r2SCAN+rVV10 predicts that one Ne atom in vitreous GeSe₂ (at one cell's lowest site, centred 3.45 Å from the nearest atom of the undisturbed glass, closest contact Ne to Se 3.50 Å, at rest) (remark: a learned potential made the glass) has a highest harmonic eigenfrequency of the guest with the glass immobilised of 70 cm-1 and an ω_harm of the guest (2nd highest mode, fixed host) of 40 cm-1. r2SCAN+rVV10 gives one HCl molecule in vitreous GeS₂ (at one cell's lowest site, centred 3.56 Å from the nearest atom of the undisturbed glass, closest contact H to S 2.37 Å, at rest) (remark: a learned potential made the glass; for the intact gas, which may also react with the glass) a highest harmonic eigenfrequency of the guest with the glass immobilised of 2620 cm-1, an ω_harm of the guest (2nd highest mode, fixed host) of 350 cm-1, a 3rd highest harmonic frequency of the guest (host atoms fixed) of 330 cm-1, a guest harm. vib. freq. (4th highest, glass fixed) of 70 cm-1 and a guest harm. vib. freq. (5th highest, glass fixed) of 40 cm-1. r2SCAN+rVV10 gives one N2 molecule in vitreous InGaZnO₄ (at one cell's bottleneck, centred 1.25 Å from the nearest atom of the undisturbed glass, closest contact N to O 2.21 Å, at the transition state) (remark: a learned potential made the glass; bonds of the glass change; what the saddle joins is unconfirmed; the barrier is only a lower bound for its path; a lower path may be missing) a highest harmonic eigenfrequency of the guest with the glass immobilised of 2370 cm-1, an ω_harm of the guest (2nd highest mode, fixed host) of 380 cm-1, a 3rd highest harmonic frequency of the guest (host atoms fixed) of 320 cm-1, a guest harm. vib. freq. (4th highest, glass fixed) of 190 cm-1 and a guest harm. vib. freq. (5th highest, glass fixed) of 110 cm-1. r2SCAN+rVV10 gives one Kr atom in vitreous Ta₂O₅ (at one cell's bottleneck, in a ring of 6 Ta and 6 O atoms, centred 1.27 Å from the nearest atom of the undisturbed glass, closest contact Kr to O 2.65 Å, at the transition state) (remark: a learned potential made the glass; bonds of the glass change) a highest harmonic eigenfrequency of the guest with the glass immobilised of 210 cm-1 and an ω_harm of the guest (2nd highest mode, fixed host) of 200 cm-1. r2SCAN+rVV10 predicts that one H2O molecule in vitreous LaAlO₃ (at one cell's lowest site, centred 2.27 Å from the nearest atom of the undisturbed glass, closest contact H to O 1.53 Å, at rest) (remark: a learned potential made the glass; for the intact gas, which may also react with the glass) has a guest harm. vib. freq. (7th highest, glass fixed) of 400 cm-1, a guest harm. vib. freq. (8th highest, glass fixed) of 280 cm-1 and a guest harm. vib. freq. (9th highest, glass fixed) of 220 cm-1. r2SCAN+rVV10 gives one NH3 molecule in borosilicate glass (Si₃₀B₈O₇₂ model, Si:B = 15:4) (at one cell's bottleneck, in a ring of 7 Si and 7 O atoms, centred 1.27 Å from the nearest atom of the undisturbed glass, closest contact H to O 1.86 Å, at the transition state) (remark: the glass is a bond-switching model; a lower path may be missing) a highest harmonic eigenfrequency of the guest with the glass immobilised of 3490 cm-1, an ω_harm of the guest (2nd highest mode, fixed host) of 3470 cm-1, a 3rd highest harmonic frequency of the guest (host atoms fixed) of 3400 cm-1, a guest harm. vib. freq. (4th highest, glass fixed) of 1630 cm-1, a guest harm. vib. freq. (5th highest, glass fixed) of 1610 cm-1 and a guest harm. vib. freq. (6th highest, glass fixed) of 1360 cm-1. r2SCAN+rVV10 predicts that one HF molecule in vitreous GeO₂ (at one cell's bottleneck, centred 1.33 Å from the nearest atom of the undisturbed glass, closest contact H to O 1.31 Å, at the transition state) (remark: a learned potential made the glass; the gas reacts beyond the saddle; one of the path's saddles is unconfirmed, so the barrier may be too low) has a highest harmonic eigenfrequency of the guest with the glass immobilised of 1980 cm-1, an ω_harm of the guest (2nd highest mode, fixed host) of 1210 cm-1, a 3rd highest harmonic frequency of the guest (host atoms fixed) of 1020 cm-1, a guest harm. vib. freq. (4th highest, glass fixed) of 450 cm-1 and a guest harm. vib. freq. (5th highest, glass fixed) of 250 cm-1. r2SCAN+rVV10 predicts that one Kr atom in vitreous Zr₂Al₂O₇ (at one cell's bottleneck, centred 0.98 Å from the nearest atom of the undisturbed glass, closest contact Kr to O 2.47 Å, at the transition state) (remark: a learned potential made the glass; bonds of the glass change; what the saddle joins is unconfirmed; the barrier is only a lower bound for its path; a lower path may be missing) has a highest harmonic eigenfrequency of the guest with the glass immobilised of 220 cm-1 and an ω_harm of the guest (2nd highest mode, fixed host) of 220 cm-1. r2SCAN+rVV10 predicts that one NO molecule in amorphous SiBCN with 8% H (modelled as Si28B24N54C8H10) (at one cell's lowest site, centred 2.88 Å from the nearest atom of the undisturbed glass, closest contact N to N 2.73 Å, at rest) (remark: the glass is a bond-switching model; bonds of the glass change; the search can miss sites where the gas takes an electron or reacts; for the intact gas, which may also react with the glass; counted from a lower form of the glass) has a highest harmonic eigenfrequency of the guest with the glass immobilised of 1940 cm-1, an ω_harm of the guest (2nd highest mode, fixed host) of 160 cm-1, a 3rd highest harmonic frequency of the guest (host atoms fixed) of 150 cm-1, a guest harm. vib. freq. (4th highest, glass fixed) of 110 cm-1 and a guest harm. vib. freq. (5th highest, glass fixed) of 100 cm-1. r2SCAN+rVV10 gives one He atom in silicon-rich amorphous SiN:H network in which H makes up 13% of the atoms (Si₅₂N₅₆H₁₆ cell) (at one cell's bottleneck, in a ring of 4 Si and 4 N atoms, centred 1.87 Å from the nearest atom of the undisturbed glass, closest contact He to N 2.01 Å, at the transition state) (remark: the glass is a bond-switching model) a highest harmonic eigenfrequency of the guest with the glass immobilised of 940 cm-1 and an ω_harm of the guest (2nd highest mode, fixed host) of 750 cm-1. r2SCAN+rVV10 predicts that one NO molecule in Si₂₂C₂₂O₃₃H₆₆ supercell representing low-k OSG (SiCOH) with one terminal methyl per Si (at one cell's lowest site, centred 1.07 Å from the nearest atom of the undisturbed glass, closest contact O to H 2.72 Å, at rest) (remark: the glass is a bond-switching model; the search can miss sites where the gas takes an electron or reacts) has a highest harmonic eigenfrequency of the guest with the glass immobilised of 1980 cm-1, an ω_harm of the guest (2nd highest mode, fixed host) of 140 cm-1, a 3rd highest harmonic frequency of the guest (host atoms fixed) of 100 cm-1, a guest harm. vib. freq. (4th highest, glass fixed) of 90 cm-1, a guest harm. vib. freq. (5th highest, glass fixed) of 60 cm-1 and a guest harm. vib. freq. (6th highest, glass fixed) of 60 cm-1. r2SCAN+rVV10 predicts that one NH3 molecule in organosilicate glass (SiCOH) with one methyl group to three Si (modelled as Si30C10O55H30) (at one cell's bottleneck, centred 1.11 Å from the nearest atom of the undisturbed glass, closest contact H to H 2.08 Å, at the transition state) (remark: the glass is a bond-switching model; a lower path may be missing; the top is approximate, as no saddle converged) has a highest harmonic eigenfrequency of the guest with the glass immobilised of 3590 cm-1, an ω_harm of the guest (2nd highest mode, fixed host) of 3580 cm-1, a 3rd highest harmonic frequency of the guest (host atoms fixed) of 3470 cm-1, a guest harm. vib. freq. (4th highest, glass fixed) of 1650 cm-1, a guest harm. vib. freq. (5th highest, glass fixed) of 1640 cm-1 and a guest harm. vib. freq. (6th highest, glass fixed) of 1090 cm-1.